DFT results

| Formula | Symmetry | Method | Result |
|---|---|---|---|
| MgIr2Si2 | P4/nmm | r2SCAN | average partial charge on magnesium by Bader partitioning 1.66 e; average partial charge on iridium by Bader partitioning -2.22 e; average partial charge on silicon by Bader partitioning 1.40 e |
| Ti4SiN3 | P63/mmc, hexagonal | r2SCAN | average partial charge on titanium by Bader partitioning 1.66 e; average partial charge on silicon by Bader partitioning -1.13 e; average partial charge on nitrogen by Bader partitioning -1.84 e |
| Y2TaIr4Ge3 | P-4m2, tetragonal | r2SCAN | average partial charge on yttrium by Bader partitioning 1.81 e; average partial charge on tantalum by Bader partitioning 1.35 e; average partial charge on iridium by Bader partitioning -1.35 e; average partial charge on germanium by Bader partitioning 0.14 e |
| RbK2IF8 | I-4m2, tetragonal | r2SCAN | average partial charge on rubidium by Bader partitioning 0.91 e; average partial charge on potassium by Bader partitioning 0.91 e; average partial charge on iodine by Bader partitioning 3.01 e; average partial charge on fluorine by Bader partitioning -0.72 e |
| RbAc5Se8 | I-4 | r2SCAN+rVV10 | average partial charge on rubidium by Bader partitioning 0.75 e; average partial charge on actinium by Bader partitioning 1.99 e; average partial charge on selenium by Bader partitioning -1.34 e |
| Lu2NS | P63/mmc, hexagonal | r2SCAN | average partial charge on lutetium by Bader partitioning 1.76 e; average partial charge on nitrogen by Bader partitioning -2.04 e; average partial charge on sulfur by Bader partitioning -1.48 e |
| CaZn3F8 | Cm, monoclinic | r2SCAN | average partial charge on calcium by Bader partitioning 1.71 e; average partial charge on zinc by Bader partitioning 1.52 e; average partial charge on fluorine by Bader partitioning -0.79 e |
| KPb2NpO6 | C2/m, monoclinic | r2SCAN | average partial charge on potassium by Bader partitioning 0.87 e; average partial charge on lead by Bader partitioning 1.37 e; average partial charge on neptunium by Bader partitioning 2.89 e; average partial charge on oxygen by Bader partitioning -1.08 e |
| InUBr6 | R-3, rhombohedral | r2SCAN+U | average partial charge on indium by Bader partitioning 0.83 e; average partial charge on uranium by Bader partitioning 2.29 e; average partial charge on bromine by Bader partitioning -0.52 e |
| Hg2CdF6 | P42/mnm, tetragonal | r2SCAN | average partial charge on mercury by Bader partitioning 1.36 e; average partial charge on cadmium by Bader partitioning 1.53 e; average partial charge on fluorine by Bader partitioning -0.71 e |
| Np2AsON | P3m1, trigonal | r2SCAN | average partial charge on neptunium by Bader partitioning 2.04 e; average partial charge on arsenic by Bader partitioning -1.26 e; average partial charge on oxygen by Bader partitioning -1.28 e; average partial charge on nitrogen by Bader partitioning -1.54 e |
| Rh4Zn2AlSn | P4/mmm | r2SCAN | average partial charge on rhodium by Bader partitioning -0.94 e; average partial charge on zinc by Bader partitioning 0.50 e; average partial charge on aluminum by Bader partitioning 1.97 e; average partial charge on tin by Bader partitioning 0.80 e |
| Ga3Ge | Pm-3m, cubic | r2SCAN | average partial charge on gallium by Bader partitioning 0.08 e; average partial charge on germanium by Bader partitioning -0.23 e |
| Nb2VFe | P4/mmm | r2SCAN | average partial charge on niobium by Bader partitioning 0.29 e; average partial charge on vanadium by Bader partitioning 0.20 e; average partial charge on iron by Bader partitioning -0.79 e |
| Y2RuF2 | I4/mmm, tetragonal | r2SCAN | average partial charge on yttrium by Bader partitioning 1.86 e; average partial charge on ruthenium by Bader partitioning -2.00 e; average partial charge on fluorine by Bader partitioning -0.86 e |
| MgPd2Al3 | P6/mmm | r2SCAN | average partial charge on magnesium by Bader partitioning 1.61 e; average partial charge on palladium by Bader partitioning -2.75 e; average partial charge on aluminum by Bader partitioning 1.30 e |
| Ba6Cu2Al | Immm, orthorhombic | r2SCAN | average partial charge on barium by Bader partitioning 0.81 e; average partial charge on copper by Bader partitioning -1.29 e; average partial charge on aluminum by Bader partitioning -2.01 e |
| TaPt3 | P21/m, monoclinic | r2SCAN | average partial charge on tantalum by Bader partitioning 1.84 e; average partial charge on platinum by Bader partitioning -0.61 e |
| Ti2Co2In | Cmmm, orthorhombic | r2SCAN | average partial charge on titanium by Bader partitioning 1.30 e; average partial charge on cobalt by Bader partitioning -1.13 e; average partial charge on indium by Bader partitioning -0.34 e |
| Na2MoO2F4·H2O | P212121, orthorhombic | r2SCAN+rVV10 | average partial charge on sodium by Bader partitioning 0.91 e; average partial charge on molybdenum by Bader partitioning 2.92 e; average partial charge on oxygen by Bader partitioning -0.99 e; average partial charge on hydrogen by Bader partitioning 0.62 e; average partial charge on fluorine by Bader partitioning -0.75 e |
| ScMgIrPt | P4mm, tetragonal | r2SCAN | average partial charge on scandium by Bader partitioning 1.65 e; average partial charge on magnesium by Bader partitioning 1.62 e; average partial charge on iridium by Bader partitioning -1.70 e; average partial charge on platinum by Bader partitioning -1.57 e |
| Co2O3F | Cmce, orthorhombic | r2SCAN+U | average partial charge on cobalt by Bader partitioning 1.80 e; average partial charge on oxygen by Bader partitioning -0.96 e; average partial charge on fluorine by Bader partitioning -0.74 e |
| Rb4B9Se9 | P-1 | r2SCAN | average partial charge on rubidium by Bader partitioning 0.84 e; average partial charge on boron by Bader partitioning 0.48 e; average partial charge on selenium by Bader partitioning -0.85 e |
| TaZn5 | Cmmm, orthorhombic | r2SCAN | average partial charge on tantalum by Bader partitioning 0.78 e; average partial charge on zinc by Bader partitioning -0.16 e |
| Ti2Zn2Al7 | C2/m, monoclinic | r2SCAN | average partial charge on titanium by Bader partitioning 0.89 e; average partial charge on zinc by Bader partitioning -1.15 e; average partial charge on aluminum by Bader partitioning 0.07 e |
| Sr2PtGe2 | C2/m | r2SCAN | average partial charge on strontium by Bader partitioning 1.35 e; average partial charge on platinum by Bader partitioning -1.35 e; average partial charge on germanium by Bader partitioning -0.67 e |
| K3Ca2PtO6 | C2/m | r2SCAN | average partial charge on potassium by Bader partitioning 0.81 e; average partial charge on calcium by Bader partitioning 1.55 e; average partial charge on platinum by Bader partitioning 1.67 e; average partial charge on oxygen by Bader partitioning -1.20 e |
| La5Ir2Cu | I4/mcm | r2SCAN | average partial charge on lanthanum by Bader partitioning 1.10 e; average partial charge on iridium by Bader partitioning -1.99 e; average partial charge on copper by Bader partitioning -1.52 e |
| NbWSeS3 | Pm | r2SCAN+rVV10 | average partial charge on niobium by Bader partitioning 1.69 e; average partial charge on tungsten by Bader partitioning 1.37 e; average partial charge on selenium by Bader partitioning -0.59 e; average partial charge on sulfur by Bader partitioning -0.82 e |
| Au5In2Sb2 | P-1, triclinic | r2SCAN | average partial charge on gold by Bader partitioning -0.53 e; average partial charge on indium by Bader partitioning 0.81 e; average partial charge on antimony by Bader partitioning 0.52 e |
| C18H16O2 | P21/c, monoclinic | r2SCAN+rVV10 | average partial charge on carbon by Bader partitioning 0.08 e; average partial charge on hydrogen by Bader partitioning 0.06 e; average partial charge on oxygen by Bader partitioning -1.21 e |
| Ni12GeB5 | Immm, orthorhombic | r2SCAN | average partial charge on nickel by Bader partitioning 0.08 e; average partial charge on germanium by Bader partitioning 0.01 e; average partial charge on boron by Bader partitioning -0.19 e |